r²SCAN+U run on Mg₁₄FeCrO₁₆ (Pmmm, #47) finished: ρ_calc = 3.86 g cm⁻³, decomposition energy (negative if stable) = 58 meV/atom
r²SCAN run on ScTi₂Si₆ (Cmcm, #63) finished: ρ_calc = 3.81 g cm⁻³, decomposition energy (negative if stable) = 26 meV/atom, energy of cohesion = 5.13 eV atom⁻¹, density of states at the Fermi level = 0.29 per eV per atom
r²SCAN run on Mg20Zn7Mn8O35 (R-3) finished: ρ_calc = 4.74 g cm⁻³, decomposition energy (negative if stable) = 42 meV/atom, energy of cohesion = 4.84 eV atom⁻¹
r²SCAN run on Ir₄Zn₂Al₃ (I4/mmm, #139) finished: ρ_calc = 13.49 g cm⁻³, decomposition energy (negative if stable) = 11 meV/atom, energy of cohesion = 5.48 eV atom⁻¹, density of states at the Fermi level = 0.11 per eV per atom
r²SCAN run on DyMgCu₄ (F4̄3m, #216) finished: ρ_calc = 8.02 g cm⁻³, decomposition energy (negative if stable) = -34 meV/atom, density of states at the Fermi level = 0.41 per eV per atom
r²SCAN+D4 run on TeSe₄ (Cc, #9) finished: ρ_calc = 4.48 g cm⁻³, decomposition energy (negative if stable) = 110 meV/atom
r²SCAN run on Hf₂TaAlC₂ (P6₃/mmc, #194) finished: ρ_calc = 11.22 g cm⁻³, decomposition energy (negative if stable) = 36 meV/atom, energy of cohesion = 7.39 eV atom⁻¹, density of states at the Fermi level = 0.33 per eV per atom
r²SCAN run on Pt₂In₃ (P3̄m1, #164) finished: ρ_calc = 12.13 g cm⁻³, decomposition energy (negative if stable) = 14 meV/atom, energy of cohesion = 4.31 eV atom⁻¹, density of states at the Fermi level = 0.21 per eV per atom
r²SCAN run on Hf₅Si₄ (Pnma, #62) finished: ρ_calc = 10.49 g cm⁻³, decomposition energy (negative if stable) = 13 meV/atom, energy of cohesion = 6.45 eV atom⁻¹, density of states at the Fermi level = 0.44 per eV per atom
r²SCAN+D4 run on W₆PoSe₆S₅ (P31m, #157) finished: ρ_calc = 8.78 g cm⁻³, decomposition energy (negative if stable) = 34 meV/atom
r²SCAN run on Ru2MnSn (Cmcm) finished: ρ_calc = 10.39 g cm⁻³, decomposition energy (negative if stable) = 51 meV/atom, energy of cohesion = 4.94 eV atom⁻¹, density of states at the Fermi level = 0.61 per eV per atom
r²SCAN run on Sc₂MgN (R3̄m, #166) finished: ρ_calc = 3.01 g cm⁻³, decomposition energy (negative if stable) = 46 meV/atom, energy of cohesion = 4.71 eV atom⁻¹, density of states at the Fermi level = 0.49 per eV per atom
r²SCAN run on Li₂SrBr₄ (C2/m, #12) finished: ρ_calc = 3.44 g cm⁻³, energy of cohesion = 3.45 eV atom⁻¹
r²SCAN+rVV10 run on La₄AsP₃ (Pm3̄m, #221) finished: ρ_calc = 5.34 g cm⁻³, decomposition energy (negative if stable) = 5 meV/atom, energy of cohesion = 5.64 eV atom⁻¹, density of states at the Fermi level = 0.01 per eV per atom
PBEsol run on Ba5Zr4O12 (I4/mmm) finished: ρ_calc = 6.21 g cm⁻³, decomposition energy (negative if stable) = 47 meV/atom, density of states at the Fermi level = 0.10 per eV per atom
r²SCAN run on Ti₆MnCu₄Cd₂ (I4/mmm, #139) finished: ρ_calc = 6.93 g cm⁻³, decomposition energy (negative if stable) = 7 meV/atom, energy of cohesion = 3.90 eV atom⁻¹, density of states at the Fermi level = 0.49 per eV per atom
r²SCAN run on ThB2O5 (P3121) finished: ρ_calc = 7.01 g cm⁻³, decomposition energy (negative if stable) = -13 meV/atom, energy of cohesion = 7.26 eV atom⁻¹ [experiment: ThB2O5 (monoclinic, C2/m): density 5.53 g/cm³]
r²SCAN+U+rVV10 run on Cu₃Si₄O₁₀(OH)₂ (P1̄, #2) finished: ρ_calc = 3.70 g cm⁻³, decomposition energy (negative if stable) = 16 meV/atom
r²SCAN+rVV10 run on La₃GaSe₆ (Cmc2₁, #36) finished: ρ_calc = 5.46 g cm⁻³, decomposition energy (negative if stable) = 20 meV/atom, energy of cohesion = 5.12 eV atom⁻¹
r²SCAN+rVV10 run on Li₂Mg(CO₃)₂·2H₂O (P2₁/c, #14) finished: ρ_calc = 2.34 g cm⁻³, decomposition energy (negative if stable) = 38 meV/atom, energy of cohesion = 4.82 eV atom⁻¹
r²SCAN run on La₄GeN₃ (P2₁/m, #11) finished: ρ_calc = 6.67 g cm⁻³, decomposition energy (negative if stable) = 20 meV/atom, energy of cohesion = 5.60 eV atom⁻¹, density of states at the Fermi level = 0.33 per eV per atom
r²SCAN run on La₂PS (R3̄m, #166) finished: ρ_calc = 5.29 g cm⁻³, decomposition energy (negative if stable) = -4 meV/atom, energy of cohesion = 5.74 eV atom⁻¹, density of states at the Fermi level = 0.37 per eV per atom
r²SCAN run on Ba2BiAlO6 (Fm-3m) finished: ρ_calc = 7.50 g cm⁻³, decomposition energy (negative if stable) = 27 meV/atom, energy of cohesion = 5.15 eV atom⁻¹
r²SCAN+rVV10 run on Ca3Pb4Se7 (R3) finished: ρ_calc = 6.41 g cm⁻³, decomposition energy (negative if stable) = 17 meV/atom, energy of cohesion = 4.07 eV atom⁻¹